Simulation summary

1. FeAlB (Pmma): hybrid DFT (HSE06) computed band-gap energy 0.00 eV
2. rubidium lithium neptunium oxide (Rb2LiNp3O12) (R-3m): hybrid DFT (HSE06) computed band-gap energy 2.80 eV
3. Ni2Mn3V(PO4)6 (P1): r²SCAN+U computed band-gap energy 0.84 eV
4. francium mercury phosphide (Fr4HgP2) (R-3m): hybrid DFT (HSE06) computed band-gap energy 0.96 eV